Within MACE-MPA-0 (machine-learned potential), C54 TiGe2 (space group Fddd) (-0.75% uniaxial strain along [010]) is found to have an energy relative to the unstrained cell of 0.701 meV/atom and a uniaxial stress, positive in tension of -1.872 GPa.
Within MACE-MPA-0+D3(BJ) (machine-learned potential), CuP2BiSe6 (space group P-31c) (+1.5% [11-20] uniaxial strain) is found to have an energy relative to the unstrained cell of -0.497 meV/atom and a uniaxial stress, positive in tension of 0.417 GPa.